[DFT (r2SCAN)] CrFe2Ni [Cmm2, no. 35]: magnetic moment = 1.33 μB per atom
[hybrid DFT (HSE06)] Ti4VS8 [C2/m, no. 12]: theoretical band gap = 0.00 eV